Simulation summary

Task: estimate the PBEsol on rescaled r2SCAN geometries result for a freestanding 0.62-nm-thick (010)-oriented thin film of TiSi2 (space group Fddd, no. 70) (9-atomic-layer slab, a shortest and c longest, Si termination on both sides, each cut 0.72 Å above the next Ti plane, ordered F overlayer adsorbed on the top side at a coverage of 4.9 atoms nm⁻², T = 300 K, I ∥ [10-1]) (remark: not checked against measurements).
Answer: Sharvin conductance per unit width with EF shifted by -0.2 eV 3.07 G₀/nm, Sharvin conductance per unit width with EF shifted by -0.1 eV 2.37 G₀/nm, Sharvin conductance per unit width with EF shifted by +0.1 eV 2.49 G₀/nm and Sharvin conductance per unit width with EF shifted by +0.2 eV 3.24 G₀/nm

Q: What does RPBE on rescaled r2SCAN geometries give for a freestanding 1.17-nm-thick (01-11)-oriented thin film of Ta2N (space group P-3m1, no. 164) ([2-1-10] transport at 300 K, 15 atomic layers, two Ta-terminated surfaces with an as-cut outer Ta–N interlayer distance of 0.18 Å) (remark: not checked against measurements)?
A: The Sharvin conductance per unit width with EF shifted by -0.2 eV is 6.80 G₀/nm, the Sharvin conductance per unit width with EF shifted by -0.1 eV is 8.08 G₀/nm, the Sharvin conductance per unit width with EF shifted by +0.1 eV is 9.64 G₀/nm and the Sharvin conductance per unit width with EF shifted by +0.2 eV is 10.5 G₀/nm.

Task: estimate the r²SCAN result for a free-standing 1.12 nm thick (110) film of HfN (space group Fm-3m) (7 atomic layers, 300 K, current along [001]) (remark: not checked against measurements; magnetic here, unlike the bulk, perhaps spuriously).
Answer: G_ball/W 11.6 G₀/nm, area-normalized ballistic conductance 0.807 ×10¹⁵ S/m², per-area ballistic conductance ratio (G/A)/(G/A)_bulk 0.753, conductivity normalised by its bulk value at the same constant τ 0.579 and majority-spin fraction of the ballistic conductance 51 %

Q: What does PBEsol on rescaled r2SCAN geometries give for a free-standing 1.09 nm thick (111) film of Al2Sc (space group Fd-3m) (9 atomic layers, both faces Al-terminated and cut 1.64 Å above the next Sc layer, 300 K, current along [1-21]) (remark: not checked against measurements)?
A: The Sharvin conductance per unit width with EF shifted by -0.2 eV is 8.24 G₀/nm, the Sharvin conductance per unit width with EF shifted by -0.1 eV is 7.63 G₀/nm, the Sharvin conductance per unit width with EF shifted by +0.1 eV is 6.39 G₀/nm and the Sharvin conductance per unit width with EF shifted by +0.2 eV is 4.87 G₀/nm.

Q: What does RPBE on rescaled r2SCAN geometries give for a freestanding 2.32-nm-thick (0001)-oriented thin film of Ti (space group P63/mmc, no. 194) (at 300 K, for charge transport in the [1-100] direction in a slab of 10 atomic planes) (remark: not checked against measurements; functionals differ widely on its moments)?
A: The Sharvin conductance per unit width with EF shifted by -0.2 eV is 17.3 G₀/nm, the Sharvin conductance per unit width with EF shifted by -0.1 eV is 16.2 G₀/nm, the Sharvin conductance per unit width with EF shifted by +0.1 eV is 22.3 G₀/nm and the Sharvin conductance per unit width with EF shifted by +0.2 eV is 29.2 G₀/nm.

Q: What does PBEsol on rescaled r2SCAN geometries give for a freestanding 0.8-nm-thick (11-20)-oriented thin film of Ni2Al3 (space group P-3m1, no. 164) (at 300 K, for charge transport in the [1-100] direction in a slab of 4 atomic planes) (remark: not checked against measurements)?
A: The Sharvin conductance per unit width with EF shifted by -0.2 eV is 7.30 G₀/nm, the Sharvin conductance per unit width with EF shifted by -0.1 eV is 6.79 G₀/nm, the Sharvin conductance per unit width with EF shifted by +0.1 eV is 7.68 G₀/nm and the Sharvin conductance per unit width with EF shifted by +0.2 eV is 7.48 G₀/nm.

Task: estimate the RPBE on rescaled r2SCAN geometries result for a freestanding 0.75-nm-thick (100)-oriented thin film of OsAl (space group Pm-3m, no. 221) (conduction along [011] at 300 K, 5 layers of atoms, each face ending in aluminum) (remark: not checked against measurements).
Answer: Sharvin conductance per unit width with EF shifted by -0.2 eV 7.17 G₀/nm, Sharvin conductance per unit width with EF shifted by -0.1 eV 5.94 G₀/nm, Sharvin conductance per unit width with EF shifted by +0.1 eV 4.76 G₀/nm and Sharvin conductance per unit width with EF shifted by +0.2 eV 4.14 G₀/nm